formula; symmetry; case; method; remark; result
tetragonal Ta₈CoSi₃; P422, #89; -; LDA; -; N(E) within ~0.4 eV of EF 0.666 states/eV per atom
tetragonal WO₂; I4/mmm, #139; -; rVV10; -; "N(E) within ~0.4 eV of EF 1.343 states/eV per atom; highest Γ-point phonon frequency of the simulation cell 526.5 1/cm"
pyrite-type IrO₂; -; -; r²SCAN+rVV10; -; N(E) within ~0.4 eV of EF 0.617 states/eV per atom
tetragonal MgLaY; I4mm, #107; +2.25% shear strain between [110] and [001]; r²SCAN; -; "N(E) within ~0.4 eV of EF 1.150 states/eV per atom; strain energy 1.673 meV per atom; shear stress 0.770 GPa"
orthorhombic Nb₂Ru; Fmmm, #69; -; r²SCAN+D3(BJ)+SOC; -; N(E) within ~0.4 eV of EF 0.827 states/eV per atom
tetragonal PbGe₅; P4̄m2, #115; -; r²SCAN+rVV10; -; N(E) within ~0.4 eV of EF 0.100 states/eV per atom
triclinic Zr₃MoS₄Se₂Te₂; P1, #1; -; LDA; -; "N(E) within ~0.4 eV of EF 0.622 states/eV per atom; maximum atom-resolved spin moment 0.000 μ_B"
rhombohedral Mn₃Fe₅; R32, #155; -; MS-B86bl; doubtful: it relaxed to a cell whose proportions differ from the given one's by over 8%; "N(E) within ~0.4 eV of EF 0.974 states/eV per atom; spin polarisation near the Fermi level -5.96 %; maximum atom-resolved spin moment 2.381 μ_B; mixing energy relative to Mn and Fe in the Pm3̄n structure 36.34 meV per atom"
Hf3TaS6TeSe; Cm; -; LDA; -; N(E) within ~0.4 eV of EF 0.349 states/eV per atom
orthorhombic Zr₆Mn₂FeRh₃; Cmmm, #65; -; AM05; -; N(E) within ~0.4 eV of EF 0.688 states/eV per atom
tetragonal Zr₂TiSn; P4/mmm, #123; -; r²SCAN; -; "N(E) within ~0.4 eV of EF 1.191 states/eV per atom; highest Γ-point phonon frequency of the simulation cell 211.2 1/cm"
NbTa3Ru2; Amm2; -; LDA; -; N(E) within ~0.4 eV of EF 0.818 states/eV per atom
cubic Zn₄N; Pm3̄m, #221; -; r²SCAN+rVV10; -; N(E) within ~0.4 eV of EF 0.299 states/eV per atom
monoclinic MoSnPt₂Se₈; P2/m, #10; -; r²SCAN+rVV10; -; N(E) within ~0.4 eV of EF 0.336 states/eV per atom
trigonal Zr₂SSeTe₂; P3m1, #156; -; r²SCAN; -; N(E) within ~0.4 eV of EF 0.256 states/eV per atom
cubic Nb₃WO₈; Pm3̄m, #221; +2.4% uniaxial strain along [111], other dimensions held; r²SCAN; -; "N(E) within ~0.4 eV of EF 1.117 states/eV per atom; strain energy 6.232 meV per atom; longitudinal stress in uniaxial tension (+) or compression (−) 8.290 GPa"
tetragonal Mg₅CdZn₄Sn₂; I4/mmm, #139; +2.4% biaxial strain in the (001) plane; LDA; -; N(E) within ~0.4 eV of EF 0.350 states/eV per atom
Nb10SnPb; C2/m; -2.25% uniaxial strain along [100]; GGA-PBEsol; -; "N(E) within ~0.4 eV of EF 0.836 states/eV per atom; strain energy 3.898 meV per atom; longitudinal stress in uniaxial tension (+) or compression (−) -3.088 GPa"
orthorhombic In₂GaBSb₄; Pmm2, #25; -; optB88-vdW; -; N(E) within ~0.4 eV of EF 0.103 states/eV per atom
orthorhombic VPtSi; Pnma, #62; -; PBEsol+SOC; not the ground state; "N(E) within ~0.4 eV of EF 0.751 states/eV per atom; maximum atom-resolved spin moment 0.817 μ_B; highest atom-resolved orbital moment mL in absolute value 0.023 μ_B"
trigonal TiCo₅S₆; P3̄1m, #162; -; GGA-PBEsol; -; "N(E) within ~0.4 eV of EF 0.833 states/eV per atom; shear modulus (VRH average) 41.96 GPa; Young's modulus (Voigt–Reuss–Hill average) 116.7 GPa; highest Γ-point phonon frequency of the simulation cell 400.9 1/cm; Poisson's ratio (Hill) 0.390; longitudinal wave speed cL in a polycrystal 6.255 km s⁻¹"
triclinic PdAu₄In; P1̄, #2; -; HSE; -; N(E) within ~0.4 eV of EF 0.265 states/eV per atom
monoclinic Y₆C₂NO₃; C2/m, #12; -; HSE; -; N(E) within ~0.4 eV of EF 0.121 states/eV per atom
trigonal Sr₂LaFeRu₂O₉; P3̄m1, #164; -; GGA-PBEsol; -; "N(E) within ~0.4 eV of EF 0.373 states/eV per atom; spin polarisation near the Fermi level 0.70 %; shear modulus (VRH average) 82.65 GPa; Young's modulus (Voigt–Reuss–Hill average) 215.6 GPa; elastic constant C11 292.3 GPa; elastic constant C12 124.7 GPa"